First-principles data

WGaP [C2] by WC → theoretical band gap 0.0 eV